Computed values

According to LAK with a full core hole on r²SCAN geometries, an O atom (of a hydroxyl; neighbours Zn at 2.07 Å (which has 4 O), In at 2.16 Å (5 O), In at 2.20 Å (6 O); H at 0.966 Å; 0.97 Å from the defect) at interstitial H (charge +1; as a hydroxyl; nearest metals Zn at 2.5 Å, Zn at 2.6 Å, In at 2.6 Å, In at 2.6 Å and Zn at 2.8 Å) in non-crystalline In-Zn oxide of metal composition In:Zn = 1:2 (broadened by 1 eV, energy scale aligned to the experimental peak of ZnO) (remark: not checked against measurements; a learned potential made the glass) has an O K-edge XANES peak height (absolute cross section, peak 1 of 2) of 1.09 Mb and an O K-edge absorption cross section at the 2nd of 2 peaks of 0.93 Mb.
At the r²SCAN with half a core hole level, an O atom (of a hydroxyl; neighbours Ga at 1.90 Å (which has 4 O), Ga at 1.95 Å (5 O); H at 0.967 Å; 0.97 Å from the defect) at interstitial H (charge +1; as a hydroxyl; nearest metals Ga at 2.4 Å, Ga at 2.5 Å, Zn at 2.9 Å, In at 3.1 Å and Ga at 3.2 Å) in amorphous In-Ga-Zn-O (In:Ga:Zn = 1:2:1) (broadened by 1 eV, energy scale aligned to the experimental peak of ZnO) (remark: not checked against measurements; a learned potential made the glass) shows an O K-edge XANES peak height (absolute cross section, peak 1 of 2) of 1.48 Mb and an O K-edge absorption cross section at the 2nd of 2 peaks of 0.47 Mb.
At the LAK with a full core hole on r²SCAN geometries level, an O atom (neighbours In at 2.08 Å (which has 5 O), In at 2.22 Å (5 O), In at 2.25 Å (5 O), In at 2.36 Å (6 O)) in amorphous In-Ga-Zn-O (In:Ga:Zn = 10:1:1) (quenched sample no. 5, free of defects, convolved with a 1 eV broadening function, energies calibrated on the observed peak of ZnO) (remark: not checked against measurements; a learned potential made the glass) shows an O K-edge XANES peak height (absolute cross section, peak 1 of 3) of 1.12 Mb, an O K-edge absorption cross section at the 2nd of 3 peaks of 0.79 Mb and a photoabsorption cross-section σ at the 3rd of 3 O K-edge peaks of 0.55 Mb.
At the r²SCAN with a full core hole level, an O atom (neighbours Ga at 1.87 Å (which has 4 O), In at 2.08 Å (5 O), Zn at 2.08 Å (5 O), In at 2.20 Å (6 O)) in amorphous In-Ga-Zn-O (In:Ga:Zn = 3:2:1) (quenched sample no. 8, free of defects, convolved with a 1 eV broadening function, energies calibrated on the observed peak of ZnO) (remark: not checked against measurements; a learned potential made the glass) shows an O K-edge XANES peak height (absolute cross section, peak 1 of 2) of 1.14 Mb and an O K-edge absorption cross section at the 2nd of 2 peaks of 0.45 Mb.
At the r²SCAN with half a core hole level, an O atom (neighbours Ga at 1.81 Å (which has 4 O), Zn at 2.01 Å (4 O), In at 2.08 Å (5 O)) in low-density amorphous InGaZnO4 (5.24 g/cm³) (quenched sample no. 8, free of defects, convolved with a 1 eV broadening function, energies calibrated on the observed peak of ZnO) (remark: not checked against measurements; a learned potential made the glass) shows an O K-edge XANES peak height (absolute cross section, peak 1 of 5) of 1.05 Mb, an O K-edge absorption cross section at the 2nd of 5 peaks of 0.90 Mb, a photoabsorption cross-section σ at the 3rd of 5 O K-edge peaks of 0.90 Mb, a photoabsorption cross-section σ at O K-edge peak 4 of 5 of 0.64 Mb and a photoabsorption cross-section σ at O K-edge peak 5 of 5 of 0.48 Mb.
At the LAK with a full core hole on r²SCAN geometries level, an O atom (neighbours Ga at 1.84 Å (which has 4 O), Ga at 1.88 Å (4 O), Zn at 2.06 Å (4 O), Zn at 2.44 Å (4 O)) in amorphous In-Ga-Zn-O (In:Ga:Zn = 1:1:2) (quenched sample no. 5, free of defects, convolved with a 1 eV broadening function, energies calibrated on the observed peak of ZnO) (remark: not checked against measurements; a learned potential made the glass) shows an O K-edge peak absorption cross section (single peak) of 1.62 Mb.
According to r²SCAN with half a core hole, an O atom (neighbours Ga at 1.80 Å (which has 4 O), Zn at 1.91 Å (4 O), Ga at 1.99 Å (5 O)) in non-crystalline Ga-Zn oxide of metal composition Ga:Zn = 2:1 (quenched sample no. 3, free of defects, convolved with a 1 eV broadening function, energies calibrated on the observed peak of ZnO) (remark: not checked against measurements; a learned potential made the glass) has an O K-edge XANES peak height (absolute cross section, peak 1 of 3) of 0.98 Mb, an O K-edge absorption cross section at the 2nd of 3 peaks of 0.80 Mb and a photoabsorption cross-section σ at the 3rd of 3 O K-edge peaks of 0.59 Mb.
According to r²SCAN with a full core hole, an O atom (of a hydroxyl; neighbours Ga at 1.87 Å (which has 4 O), Ga at 2.06 Å (5 O); H at 0.972 Å; 0.97 Å from the defect) at interstitial H (charge +1; as a hydroxyl; nearest metals Ga at 2.4 Å, Ga at 2.5 Å, Ga at 2.6 Å, Ga at 2.8 Å and Ga at 3.1 Å) in non-crystalline In-Ga oxide of metal composition In:Ga = 1:5 (broadened by 1 eV, energy scale aligned to the experimental peak of ZnO) (remark: not checked against measurements; a learned potential made the glass; includes a lasting rearrangement of the glass) has an O K-edge XANES peak height (absolute cross section, peak 1 of 3) of 1.41 Mb, an O K-edge absorption cross section at the 2nd of 3 peaks of 0.98 Mb and a photoabsorption cross-section σ at the 3rd of 3 O K-edge peaks of 0.44 Mb.
According to r²SCAN with half a core hole, an O atom (neighbours Zn at 2.03 Å (which has 5 O), In at 2.11 Å (6 O), In at 2.12 Å (5 O), In at 2.34 Å (6 O)) in amorphous In-Ga-Zn-O (In:Ga:Zn = 2:3:1) (quenched sample no. 7, free of defects, convolved with a 1 eV broadening function, energies calibrated on the observed peak of ZnO) (remark: not checked against measurements; a learned potential made the glass) has an O K-edge XANES peak height (absolute cross section, peak 1 of 4) of 1.16 Mb, an O K-edge absorption cross section at the 2nd of 4 peaks of 1.07 Mb, a photoabsorption cross-section σ at the 3rd of 4 O K-edge peaks of 0.92 Mb and a photoabsorption cross-section σ at O K-edge peak 4 of 4 of 0.39 Mb.
According to LAK with a full core hole on r²SCAN geometries, an O atom (neighbours Ga at 1.89 Å (which has 5 O), In at 2.11 Å (5 O), In at 2.27 Å (6 O), In at 2.40 Å (6 O)) in non-crystalline In-Ga oxide of metal composition In:Ga = 2:1 (quenched sample no. 8, free of defects, convolved with a 1 eV broadening function, energies calibrated on the observed peak of ZnO) (remark: not checked against measurements; a learned potential made the glass) has an O K-edge XANES peak height (absolute cross section, peak 1 of 3) of 1.02 Mb, an O K-edge absorption cross section at the 2nd of 3 peaks of 0.73 Mb and a photoabsorption cross-section σ at the 3rd of 3 O K-edge peaks of 0.62 Mb.
According to r²SCAN with half a core hole, an O atom (neighbours Zn at 1.92 Å (which has 4 O), Zn at 1.93 Å (4 O), In at 2.05 Å (6 O)) in amorphous In-Ga-Zn oxide (In:Ga:Zn = 1:3:2) (defect-free, quenched sample 6, 1 eV broadening, energy scale calibrated to ZnO's measured peak) (remark: not checked against measurements; a learned potential made the glass) has an O K-edge XANES peak height (absolute cross section, peak 1 of 4) of 0.95 Mb, an O K-edge absorption cross section at the 2nd of 4 peaks of 1.06 Mb, a photoabsorption cross-section σ at the 3rd of 4 O K-edge peaks of 0.85 Mb and a photoabsorption cross-section σ at O K-edge peak 4 of 4 of 0.84 Mb.
According to r²SCAN with half a core hole, an O atom (of a hydroxyl; neighbours Ga at 1.91 Å (which has 5 O), Ga at 2.07 Å (5 O), In at 2.31 Å (6 O); H at 1.003 Å; 1.0 Å from the defect) at interstitial H (charge +1; as a hydroxyl; nearest metals Ga at 2.3 Å, Ga at 2.5 Å, Ga at 2.6 Å, In at 2.8 Å and In at 2.9 Å) in non-crystalline In-Ga oxide of metal composition In:Ga = 1:2 (broadened by 1 eV, energy scale aligned to the experimental peak of ZnO) (remark: not checked against measurements; a learned potential made the glass) has an O K-edge XANES peak height (absolute cross section, peak 1 of 2) of 1.30 Mb and an O K-edge absorption cross section at the 2nd of 2 peaks of 1.47 Mb.
According to r²SCAN with half a core hole, an O atom (neighbours Ga at 1.85 Å (which has 4 O), Ga at 1.90 Å (5 O), In at 2.12 Å (6 O); 3.77 Å from the defect) at an O vacancy (charge +2; the missing O was bonded to 2 Ga and 1 Zn; nearest metals Zn at 2.0 Å, Ga at 2.4 Å, Ga at 3.0 Å, Zn at 3.5 Å and In at 3.6 Å) in amorphous In-Ga-Zn-O (In:Ga:Zn = 1:4:1) (broadened by 1 eV, energy scale aligned to the experimental peak of ZnO) (remark: not checked against measurements; a learned potential made the glass) has an O K-edge XANES peak height (absolute cross section, peak 1 of 3) of 1.04 Mb, an O K-edge absorption cross section at the 2nd of 3 peaks of 0.76 Mb and a photoabsorption cross-section σ at the 3rd of 3 O K-edge peaks of 1.10 Mb.
According to r²SCAN with half a core hole, an O atom (neighbours Ga at 1.82 Å (which has 4 O), Zn at 1.92 Å (4 O), Zn at 1.93 Å (4 O); 2.99 Å from the defect) at an O vacancy (charge 0; the missing O was bonded to 4 Zn; nearest metals Zn at 1.5 Å, Zn at 1.5 Å, Zn at 1.8 Å, Ga at 2.9 Å and Zn at 3.0 Å) in non-crystalline Ga-Zn oxide of metal composition Ga:Zn = 1:2 (broadened by 1 eV, energy scale aligned to the experimental peak of ZnO) (remark: not checked against measurements; a learned potential made the glass) has an O K-edge XANES peak height (absolute cross section, peak 1 of 2) of 1.30 Mb and an O K-edge absorption cross section at the 2nd of 2 peaks of 1.29 Mb.
At the LAK with a full core hole on r²SCAN geometries level, an O atom (neighbours Ga at 1.83 Å (which has 4 O), Zn at 1.93 Å (4 O), Ga at 2.04 Å (5 O)) in non-crystalline Ga-Zn oxide of metal composition Ga:Zn = 1:1 (quenched sample no. 7, free of defects, convolved with a 1 eV broadening function, energies calibrated on the observed peak of ZnO) (remark: not checked against measurements; a learned potential made the glass) shows an O K-edge XANES peak height (absolute cross section, peak 1 of 2) of 1.13 Mb and an O K-edge absorption cross section at the 2nd of 2 peaks of 0.61 Mb.
According to r²SCAN with half a core hole, an O atom (neighbours Zn at 1.80 Å (which has 3 O), Ga at 1.91 Å (4 O), Zn at 2.08 Å (4 O); 2.21 Å from the defect) at an O vacancy (charge +2; the missing O was bonded to 1 Ga and 3 Zn; nearest metals Ga at 2.0 Å, Zn at 2.1 Å, Zn at 2.6 Å, Zn at 2.7 Å and Ga at 3.2 Å) in non-crystalline Ga-Zn oxide of metal composition Ga:Zn = 1:5 (broadened by 1 eV, energy scale aligned to the experimental peak of ZnO) (remark: not checked against measurements; a learned potential made the glass) has an O K-edge XANES peak height (absolute cross section, peak 1 of 4) of 0.98 Mb, an O K-edge absorption cross section at the 2nd of 4 peaks of 1.14 Mb, a photoabsorption cross-section σ at the 3rd of 4 O K-edge peaks of 0.58 Mb and a photoabsorption cross-section σ at O K-edge peak 4 of 4 of 0.72 Mb.
At the r²SCAN with half a core hole level, an O atom (neighbours In at 2.09 Å (which has 5 O), In at 2.10 Å (5 O), In at 2.15 Å (5 O)) in amorphous In-Ga-Zn-O (In:Ga:Zn = 3:1:2) (quenched sample no. 6, free of defects, convolved with a 1 eV broadening function, energies calibrated on the observed peak of ZnO) (remark: not checked against measurements; a learned potential made the glass) shows an O K-edge XANES peak height (absolute cross section, peak 1 of 4) of 1.14 Mb, an O K-edge absorption cross section at the 2nd of 4 peaks of 0.81 Mb, a photoabsorption cross-section σ at the 3rd of 4 O K-edge peaks of 0.93 Mb and a photoabsorption cross-section σ at O K-edge peak 4 of 4 of 0.46 Mb.